r2SCAN run on intermetallic BaAlSn (P-6m2) finished: mean atomic volume = 32.6 Å³/atom